DFT results

ZrTa2C [Cmmm], (110) surface, ending in half a plane of Zr over Ta
functional: DFT (r2SCAN)
surface energy per unit area: 2.70 J/m²

Al₂Se₃ (aluminum selenide) [Cc, no. 9], (010)-oriented surface, terminated by AlSe₃ over Al
functional: DFT (r2SCAN)
surface energy per unit area: 0.43 J/m²

Ag3PS4 [Pmn21], (100) surface, ending in AgS over AgPS2
functional: DFT (r2SCAN)
surface energy per unit area: 0.32 J/m²

La₂Pd₄Pt₂B(101) surface [I4/mmm, no. 139], terminated by LaPd₂Pt over B
functional: DFT (r2SCAN)
surface energy per unit area: 1.01 J/m²

Sr2Ru7O18 [P-1], (1-11) surface, ending in 2 O (out of SrO6) over half a plane of Ru, half a plane of Ru, SrO4 (out of SrO6) and 3 O
functional: DFT (r2SCAN)
surface energy per unit area: 1.10 J/m²

Sc6NbO12 [R-3], (14-50) surface, ending in O over Sc6NbO10
functional: DFT (r2SCAN)
surface energy per unit area: 1.17 J/m²

SmMg₂H₇(100) surface [P4₁2₁2, no. 92], terminated by H (out of MgH₂) over MgH (out of MgH₂), 2 H, H, H, Sm₂Mg₂H₂, H, H, 2 H, MgH₂, MgH₂ and 2 H
functional: DFT (r2SCAN)
surface energy per unit area: 0.60 J/m²

Y6PtSe2S3 [C2/m], (11-2) surface, ending in Y6PtSe2S3 over Y6PtSe2S3
functional: DFT (r2SCAN)
surface energy per unit area: 0.74 J/m²

strontium carbide-II(101̄) surface [C2/c, no. 15], terminated by C over Sr
functional: DFT (r2SCAN)
surface energy per unit area: 0.42 J/m²

MgCuSn [F-43m], (100) surface, ending in half a plane of Cu over MgSn
functional: DFT (r2SCAN)
surface energy per unit area: 1.12 J/m²

Nb5Cu4Si4 [I4/m], (110) surface, ending in Cu over NbCuSi
functional: DFT (r2SCAN)
surface energy per unit area: 2.09 J/m²

Zr₄NbTe₄(310) surface [I4/m, no. 87], terminated by Te over Zr, Te and Zr
functional: DFT (r2SCAN)
surface energy per unit area: 0.59 J/m²

Ba₂Ge(001) surface [Pnma, no. 62], terminated by Ba over Ge
functional: DFT (r2SCAN)
surface energy per unit area: 0.44 J/m²

K₂MoO₃S(001) surface [C2/m, no. 12], terminated by S over O
functional: DFT (r2SCAN)
surface energy per unit area: 0.17 J/m²

BaAuAs [P63/mmc], (10-10) surface, ending in half a plane of Ba over AuAs
functional: r2SCAN+rVV10
surface energy per unit area: 1.08 J/m²

Ba₂Sb(101) surface [I4/mmm, no. 139], terminated by a half-occupied layer of Ba over Ba and Sb
functional: r2SCAN+rVV10
surface energy per unit area: 0.52 J/m²

LaPd₄Pt₂(101) surface [I4/mmm, no. 139], terminated by a half-occupied layer of La over Pt
functional: DFT (r2SCAN)
surface energy per unit area: 1.56 J/m²

Hf₂Ga₃(100) surface [Fdd2, no. 43], terminated by HfGa over Ga
functional: DFT (r2SCAN)
surface energy per unit area: 1.66 J/m²

Ba₂Cd(HPO₄)₂(H₂PO₄)₂(100) surface [P2₁/c, no. 14], terminated by HO (out of HO₂) over H, a half-occupied layer of O, a half-occupied layer of O, P, O (out of HO₂) and H
functional: DFT (r2SCAN)
surface energy per unit area: 0.51 J/m²

CeCr2Si2C [P4/mmm], (101) surface, ending in half a plane of CrC over Si
functional: DFT (r2SCAN)
surface energy per unit area: 1.74 J/m²

BiZrO₄(011̄) surface [P1̄, no. 2], terminated by O over O and O
functional: DFT (r2SCAN)
surface energy per unit area: 0.71 J/m²

C14 MgIr₂(101̄0) surface, terminated by Mg₂Ir over 2 Ir
functional: DFT (r2SCAN)
surface energy per unit area: 1.99 J/m²

ZnNiP₄O₁₂(100) surface [C2/c, no. 15], terminated by O (out of PO) over a half-occupied layer of Ni, O, P (out of PO) and O
functional: r2SCAN+U
surface energy per unit area: 0.86 J/m²

Ba₂Zn₂B₆O₁₃(001) surface [P1̄, no. 2], terminated by Zn over 2 O
functional: DFT (r2SCAN)
surface energy per unit area: 0.45 J/m²

SrNi₂Ge₂(101) surface [I4/mmm, no. 139], terminated by a half-occupied layer of Sr over Ni
functional: DFT (r2SCAN)
surface energy per unit area: 1.16 J/m²

Cu2V2O7 [P-1], (001) surface, ending in half a plane of Cu over O, 2 O and V
functional: DFT (r2SCAN)
surface energy per unit area: 0.64 J/m²

SrPt2Al2 [I4/mmm], (001) surface, ending in half a plane of Sr over Pt
functional: DFT (r2SCAN)
surface energy per unit area: 1.13 J/m²

Ba₅Fe₄S₁₁(100) surface [Pmn2₁, no. 31], terminated by S over Ba and BaS
functional: r2SCAN+rVV10
surface energy per unit area: 0.61 J/m²

LaCoSb₂(100) surface [P4/nmm, no. 129], terminated by LaCoSb₂ over LaCoSb₂
functional: DFT (r2SCAN)
surface energy per unit area: 0.91 J/m²

ZrCuGe [Pnma], (210) surface, ending in Ge over Zr
functional: DFT (r2SCAN)
surface energy per unit area: 1.59 J/m²

delta′-Ti2N [I41/amd], (110) surface, ending in half a plane of Ti2N over Ti2N
functional: DFT (r2SCAN)
surface energy per unit area: 2.79 J/m²

NpH2 [Fm-3m], (110) surface, ending in NpH2 over NpH2
functional: DFT (r2SCAN)
surface energy per unit area: 1.04 J/m²